DFT results

Q: What does r2SCAN give for a (001) slab of lithium nitride hydride (Li4NH) (No. 88) (4.9 Å film)?
A: The surface energy is 0.9 J/m2.